DFT results

Task: estimate the DFT-PBEsol result for B3 C5 Ce4 (Pmm2).
Answer: E<sub>f</sub> -0.32 eV atom⁻¹

Q: What does DFT-HSE06 give for Cd2 Hg1 S2 Se1 (Imm2)?
A: The E<sub>f</sub> is -0.61 eV atom⁻¹.

Q: What does DFT-r2SCAN give for Br4 Cs1 Li2 Rb1 (Imm2)?
A: The E<sub>f</sub> is -1.97 eV atom⁻¹.

Q: What does MS1 give for Ir1 Mg2 Si2 (P4/mbm) (remark: doubtful: it includes the strain energy of another functional's geometry)?
A: The E<sub>f</sub> is -0.37 eV atom⁻¹.

Task: estimate the DFT-HSE06 result for Fe8 Pt1 (I4/mmm) (remark: doubtful: it includes the strain energy of another functional's geometry).
Answer: E<sub>f</sub> -0.11 eV atom⁻¹

Q: What does DFT-HSE06 give for Al1 N1 Ta1 Ti1 (P-6m2) (remark: doubtful: it includes the strain energy of another functional's geometry)?
A: The E<sub>f</sub> is -1.02 eV atom⁻¹.

Q: What does PET-OMAD-S (machine-learned potential) give for In2Ga2S3Se3 (C2)?
A: The E<sub>f</sub> is -0.48 eV atom⁻¹.

Q: What does DFT (LDA) give for an atomically thin sheet of Cl6 Mg1 V2 (C2/m) (1 layer) (remark: not the ground state; doubtful: it includes the strain energy of another functional's geometry)?
A: The E<sub>f</sub> is -1.60 eV atom⁻¹.